DFT results

Al4CO4 [Cmc21], +0.5% uniaxial strain along [001]
functional: r2SCAN+D4
electron effective mass: 0.40 m₀

gamma-nitrogen (N), at 4 GPa
functional: r2SCAN+D3(BJ)
electron effective mass: 0.89 m₀

V₂ZrBaO₈ [P3̄m1, No. 164]
functional: r2SCAN
electron effective mass: 1.14 m₀

C₁₆H₁₁IO [P1, No. 1]
functional: EV93
remark: doubtful
electron effective mass: 5.73 m₀

AgBaPSe₄ [I4̄, No. 82]
functional: MGGAC
electron effective mass: 2.95 m₀

Al3GaO4 [C2], +2% biaxial strain in the (001) plane, other dimensions held
functional: PBEsol
remark: doubtful
electron effective mass: 0.89 m₀

TiAlAgO₄ [I4̄, No. 82]
functional: r2SCAN
electron effective mass: 0.99 m₀

2H-gallium monophosphide
functional: PBEsol
electron effective mass: 0.18 m₀
observed: GaP (F-43m): electron mass 0.25 m_e (n-type, cyclotron mass, B along [100], pulsed-field cyclotron resonance)

SnS₂O₈ [C2/m, No. 12]
functional: r2SCAN+rVV10
electron effective mass: 0.74 m₀

HfAl₂PbO₆ [Amm2, No. 38]
functional: PBEsol
electron effective mass: 0.73 m₀

V₂LiNaSe₃S [C2/m, No. 12], +3% biaxial strain in the (001) plane, other dimensions held
functional: PBEsol
remark: doubtful: the gap is so narrow that the bands may be inverted
electron effective mass: 0.84 m₀

BiBr3 [R-3]
functional: HLE17
electron effective mass: 1.04 m₀